Simulation summary

DFT-HSE06 run on HfZr2N4 (Pnma) finished: calculated bandgap energy = 1.96 eV
DFT-r2SCAN run on Nb2LiO5 (Cmcm, #63), (130) facet finished: surface energy γ = 0.95 J/m²
Eliashberg theory (on r2SCAN's linear response, with PBEsol's spin-orbit correction) run on Zr2CdTl (P4/mmm), spin-orbit: if heavy finished: superconducting critical temperature Tc from the isotropic Eliashberg equations = 0.0 K, r2SCAN superconducting critical temperature from the anisotropic Eliashberg equations with any spin–orbit coupling (SOC) correction applied = 0.0 K, electron-phonon coupling constant λ = 0.33, ω_log (r2SCAN, with any SOC correction) = 13.5 meV, Sommerfeld constant from r2SCAN with any spin-orbit coupling correction included = 8.79 mJ/(mol K²), λ⟨ω²⟩ (r2SCAN, with any SOC correction) = 85 meV²
DFT-r2SCAN run on Mo4InO6 (P4/mbm, #127) finished: bulk elastic modulus = 172 GPa
DFT-HSE06 run on BiAg3Te4 (C2/m, #12) finished: calculated bandgap energy = 0.00 eV
DFT-r2SCAN run on VCuF6 (P-1, #2) finished: V/N = 12.1 Å³/atom
DFT-r2SCAN run on cubic barium titanate (Pm-3m, #221) finished: bulk elastic modulus = 181 GPa [experimental value: bulk modulus = 200 GPa (cubic perovskite)]
r2SCAN+DMFT at 600 K with no U on the anions run on Ti2ZnN (Cmcm) finished: DMFT optical conductivity integrated up to 0.5 eV, normalized to the band-structure value = 96 %, DMFT-calculated visible light transmission (VLT) through a 10 nm metal layer = 24 %, flat-surface solar absorptivity calculated by DMFT = 44.8 %, optical absorption coefficient α at λ = 5000 nm (DMFT) = 26.8 per μm, DMFT-calculated reflectivity R at λ = 5000 nm = 84 %, PM-phase bandgap Eg in the DMFT calculation of optical spectra = 0.0 eV